* zircon-type ZrSiO4, Ti dopant on a Si site (Ti_Si): DD-RSH-CAM (remark: less sure for a partly filled d or f shell; this method missed its lab check) acceptor ionization energy (−1/0) 6.06 eV, trap depth Ec − Et (−1/0) 1.93 eV
* an adatom of Se on free-standing monolayer GaSe: HSE06 (remark: the same atoms are lower as another defect; a charge is only barely stable; such values missed their lab check) acceptor ionization energy (−1/0) 2.72 eV, trap depth Ec − Et (−1/0) 0.12 eV, ε(0/-1) vs. vacuum -3.59 eV
* HfZrO4 (space group Cmmm), K on Hf's site: r2SCAN with HSE06 band edges + a polaron self-interaction correction (remark: the host's gap may be too narrow; the carriers probably lie mostly on the host's atoms) trap level Et − Ev (−3/−2) 1.08 eV, trap depth Ec − Et (−3/−2) 4.22 eV
* Al7BN8 (space group Cm), Mn on B's site, an ordered alloy: HSE06 (remark: less sure for a partly filled d or f shell; the host's gap may be too narrow; this method missed its lab check) trap level Et − Ev (+1/+2) 0.36 eV, trap depth Ec − Et (+1/+2) 4.68 eV, trap level Et − Ev (0/+1) 0.84 eV, donor ionization energy (0/+1) 4.20 eV, acceptor ionization energy (−1/0) 1.86 eV, trap depth Ec − Et (−1/0) 3.19 eV
* low quartz (SiO2), silicon–oxygen divacancy (Va_Si–Va_O), ground-state configuration in each charge state: HSE06 (remark: depends on the cell's size; not checked against measurements) trap level Et − Ev (−2/−1) 4.41 eV, d(ET − EV)/dp, -1/-2 level -477 meV/GPa, pressure coefficient of EC − ε(-1/-2) 582 meV/GPa
* excess Co atom in non-crystalline Sc2O3, ground-state site in each structural model, averaged over models: DD-PBE0 on r2SCAN geometries (remark: not checked against measurements; a learned potential made the glass) trap level Et − Ev (+2/+3) 1.96 eV, trap level Et − Ev (+1/+2) 3.69 eV, trap level Et − Ev (0/+1) 4.55 eV
* β-Ga2O3 (space group C2/m), Na dopant on a Ga site (Na_Ga), Ga site surrounded by 6 O atoms averaging 2.00 Å away, m_tot(q = -1) = 1 μB, m_tot(q = -2) = 0 μB: HSE06 trap level Et − Ev (−2/−1) 1.42 eV, trap depth Ec − Et (−2/−1) 2.79 eV
* Al3GaP4 (space group P-43m), interstitial Ta atom (Ta_i), chemically ordered alloy: DD-RSH-CAM (remark: a lower state may be missing; spin-orbit coupling matters here, and is left out; less sure for a partly filled d or f shell; a charge may not be stable; this method missed its lab check) trap level Et − Ev (+2/+3) 0.03 eV, trap depth Ec − Et (+2/+3) 2.43 eV, acceptor ionization energy (−1/0) 2.39 eV, trap depth Ec − Et (−1/0) 0.07 eV